When hawleyite (CdS) (8 GPa) is calculated with DFT (PBE), the n$_{e}$ − n$_{o}$ is 0.000. Measurements on CdS (P63mc) at ambient pressure find a size of the birefringence of 0.023 (cadmium yellow pigment).

When Ca3AsI3 (Pm-3m) is calculated with DFT-LDA, the n$_{e}$ − n$_{o}$ is 0.000 and the min. optical phonon freq. at Γ (imag. as negative) is 23.73 cm-1.

We ran DFT (PBEsol) on alpha-quartz GeO$_{2}$ (P3$_{2}$21, no. 154) (remark: doubtful) and found that its n$_{e}$ − n$_{o}$ is 0.033. When it is measured, the size of the birefringence is 0.04 (hexagonal).

We ran DFT (PBE) on CaHCl (P4/nmm, no. 129) (remark: doubtful) and found that its n$_{e}$ − n$_{o}$ is -0.073.